Computed values

crystal & space group & theory & shear modulus [GPa] & Young's modulus [GPa] \\
\hline
GaTb & Cmcm & DFT (PBE) & 39 & 98 \\